Calculated properties

α-cristobalite SiO2(101) with a single-silanol density of 4.9 nm⁻², reaction O-AlCl2* + H2 → O-AlHCl* + HCl (co-reactant's ligand exchange; following O-H* + AlCl3 → O-AlCl2* + HCl; the grafted Al is bonded to one O and one OH of the surface), computational cell spanning 1.63 nm^2 by transition-state theory on RPBE//r²SCAN+rVV10 (remark: r2SCAN+rVV10 missed its lab check on barriers) => common logarithm of the reaction rate in s⁻¹ per open site under 1 Torr of reactant gas at 100 °C -24.0, common logarithm of the reaction rate in s⁻¹ per open site under 1 Torr of reactant gas at 200 °C -18.2, common logarithm of the reaction rate in s⁻¹ per open site under 1 Torr of reactant gas at 300 °C -14.4, common logarithm of the reaction rate in s⁻¹ per open site under 1 Torr of reactant gas at 400 °C -11.8
otherwise Cl-covered Ge(001)-2×1, reaction GeCl4(g) → GeCl3* + Cl* (dissociative adsorption) at the two atoms of one dimer (bare Ge and bare Ge), 2.56 nm² cell by transition-state theory on HSE06-D3(BJ)//r²SCAN+rVV10 (remark: r2SCAN+rVV10 missed its lab check on barriers) => common logarithm of the barrier-crossing frequency per free site, in s⁻¹, from the gas at 1 Torr and 300 °C 2.7, common logarithm of the barrier-crossing frequency per free site, in s⁻¹, from the gas at 1 Torr and 400 °C 2.5, common logarithm of the barrier-crossing frequency per free site, in s⁻¹, from the gas at 1 Torr and 500 °C 2.4, base-10 logarithm of the rate constant (s⁻¹) at 300 °C, with the adsorbed state as the initial state 7.3, base-10 logarithm of the rate constant (s⁻¹) at 400 °C, with the adsorbed state as the initial state 8.1, base-10 logarithm of the rate constant (s⁻¹) at 500 °C, with the adsorbed state as the initial state 8.6